Computed values

When Al3VO7 (R3m) (temperature: 300) is calculated with HSE06, the lattice thermal conductivity along c at 300 K by the Boltzmann equation in HSE06 is 9.62 W/(m K).